Computed values

## tetragonal Hf0.5Zr0.5O2:Ti (P42/nmc, Ti at 6.25% of cations), in-plane lattice fixed to the polar phase's (001) plane at +1% biaxial strain, most stable orientation of this phase, one Hf15Zr15Ti2O64 special quasirandom structure
r²SCAN+rVV10 results
remark: the tetragonal cell is distorted, and is tetragonal only on average
effective coordination number of Ti: 4.5
average first-shell bond length of Ti: 1.896 Å
effective coordination number of Hf: 6.1
average first-shell bond length of Hf: 2.113 Å
effective coordination number of Zr: 6.4
average first-shell bond length of Zr: 2.140 Å